Calculated properties

| Compound | Case | Theory | Remark | Result |
|---|---|---|---|---|
| hydroxylated m-ZrO2(-111) with 4.5 × 10¹⁴ bridging OH/cm² | tetrakis(dimethylamido)hafnium adsorbed on a full inhibitor layer of trimethoxy(propyl)silane (bound by Si(nPr)(OMe)3 + H* → SiC5H13O2* + CH4O; 2.3 per nm²), 10 Pa gas pressure, 1.33 nm² cell | transition-state theory on optB88-vdW//r2SCAN+rVV10 | not checked against measurements; with estimated vibrations | log10 of the equilibrium fractional coverage by the intact molecule at 250 °C, ignoring reactions -8.4 |
| amorphous InGaZnO4 with 6.9 OH/nm² | reaction O-SiH3* + H2O → O-SiH2(OH)* + H2 (co-reactant's ligand exchange; following O-H* + SiH3(NiPr2) → O-SiH3* + HNiPr2; the grafted Si is bonded to one O of the surface), cell cross-section 1.16 nm² parallel to the surface | transition-state theory on RPBE//r2SCAN+rVV10 | r2SCAN+rVV10 missed its lab check on barriers; a higher saddle may lie on the way; one patch of a glass that a learned potential made; the barrier may be largely the molecule's release from another site | log10 of the reaction rate per free site in s⁻¹ from the gas at 1 Torr and 100 °C -13.4; log10 of the reaction rate per free site in s⁻¹ from the gas at 1 Torr and 200 °C -10.5; log10 of the reaction rate per free site in s⁻¹ from the gas at 1 Torr and 300 °C -8.7; log10 of the reaction rate per free site in s⁻¹ from the gas at 1 Torr and 400 °C -7.4 |
| bare Cu(111) | O atom (bonded to C, and to Cu of the surface) of intact adsorbed HCOOH, coverage 1.14 per nm² | RPBE ΔSCF on r2SCAN+rVV10 geometries | - | binding energy of the O 1s photoemission line (zero at the Fermi level, calibrated using one measured line) 532.15 eV |
| two-atom system of uncharged W and Ir in free space | lowest electronic state found, relative to the separated-atom limit | scalar-relativistic r2SCAN | not checked against measurements | potential energy of interaction with the atoms 0.45 Å apart 7507.7 eV; potential energy of interaction with the atoms 0.5 Å apart 5279.4 eV; potential energy of interaction with the atoms 0.6 Å apart 2662.8 eV; potential energy of interaction with the atoms 0.7 Å apart 1449.1 eV; potential energy of interaction with the atoms 0.8 Å apart 823.1 eV; potential energy of interaction with the atoms 0.9 Å apart 479.7 eV |
| cyclo[CH2CH2CH2CH2CH]* → cyclo[CH2CH2CH2CHCH]* + H* on Co/Si-terminated CoSi2(110) | - | rev-vdW-DF2 | this method missed its lab check | activation energy from the adsorbed reactant 0.64 eV |
| 2H-MoS2 | Ni_{Mo} | r2SCAN+rVV10 with HSE06 band edges | a lower state may be missing; such peaks were too low in GaN; this method missed its lab check on levels | emission maximum assuming radiative electron capture by a center of charge 0 0.81 eV |
| amorphous Si36F8O68 representing fluorosilicate glass (SiOF) with 7 at.% F | one Xe atom | transition-state theory on rev-vdW-DF2 on r2SCAN+rVV10 geometries | not checked against measurements; the glass is a bond-switching model; uncertain by an order of magnitude or more; a real film may be far more permeable | lg P at 25 °C (permeability P in mol/(m·s·Pa), dilute permeant, median over 5 cells) -39.8; lg P at 200 °C (permeability P in mol/(m·s·Pa), dilute permeant, median over 5 cells) -30.4; lg P at 400 °C (permeability P in mol/(m·s·Pa), dilute permeant, median over 5 cells) -25.6; lg P at 900 °C (permeability P in mol/(m·s·Pa), dilute permeant, median over 5 cells) -20.8 |
| gas-phase ion-pair formation e⁻ + OH → O⁻ + H⁺ + e⁻ | - | ωB97M-V//ωB97X-D3(BJ) | not checked against measurements | thermochemical reaction threshold ΔE(0 K) 16.37 eV |
| Langmuir–Hinshelwood step cyclo[C(C(C)(CH2))CCHC(CH3)(O)CHCH](a) + O(a) → cyclo[C(C(C)(CH2))CCC(CH3)(O)CHCH](a) + OH(a) over Ru(10-11) | - | harmonic transition-state theory on rev-vdW-DF2 | this method missed its lab check on barriers; the barrier may be too low, as DFT didn't follow the whole path | lg(kf/s⁻¹) at 200 °C, site-normalised, unit coverages -3.1; lg(kf/s⁻¹) at 300 °C, site-normalised, unit coverages -0.2; lg(kf/s⁻¹) at 400 °C, site-normalised, unit coverages 1.8; lg(k_rev/s⁻¹) at 300 °C, site-normalised, unit coverages 3.5 |
| amorphous HfO2 with 6.7 OH/nm² | MoCl5 adsorbed, cell footprint 1.19 nm² | ωB97M-V//r2SCAN+rVV10 | not checked against measurements; includes a rearrangement of the surface; one patch of a glass that a learned potential made | molecular E_ads, negative for exothermic adsorption -3.12 eV |
| gas-phase dissociation TeHPh → TeH + Ph | - | CCSD(T)//ωB97X-D3(BJ) | not checked against measurements | BDE at 0 K 2.68 eV |
| atomic sulfur (one atom) on a freestanding monolayer h-BN nanosheet with a single N-site vacancy | the relaxed defect's two sides differ, and one is called the upper | HSE06-D3(BJ) on r2SCAN+rVV10 geometries | barely checked against measurements | adsorption energy at the most favorable site (isolated-atom reference, positive if exothermic) 6.18 eV; energy relative to an adatom on the pristine sheet (at its deepest site) -5.40 eV |